DFT results

RPBE ΔSCF on r²SCAN+rVV10 geometries gives a surface Co atom (bonded to 9 Co, and to Cl and Mo of the adsorbate; 0.3 Å above the adsorbate-free surface's top heavy atom) beside the adsorbed product of the step MoO2Cl* → MoO2* + Cl* (earlier: MoO2Cl2 dissociates at its bond to Cl) on bare Co(0001) (coverage 1.19 per nm²) (remark: its lab check passed, but had no case like this; the product may have lower forms; about the mean of a spin-split line) a cobalt 2p3/2 core-electron binding energy shift (ΔCEBE) from the same level in the substrate of -0.20 eV.